Computed values

Calculations on a freestanding (-111)-oriented monoclinic Hf₀.₅Zr₀.₅O₂ (P21/c) thin film with a thickness of 6 cation layers (Hf/Zr alternate-plane ordering, clean, 1 Ba-for-Hf substitution and 1 V_O per 44 Å² surface unit cell, dopants in the surface cation plane) with r²SCAN+rVV10 (remark: not checked against measurements) yield an effective coordination number averaged over Ba sites of 4.9, an average Ba bond length of 2.577 Å, a mean Ba Bader charge of 1.61 e, a distance from the O vacancy to the nearest Ba atom of 1.76 Å and a mean change of the bond vectors well away from the dopants of 0.00 Å.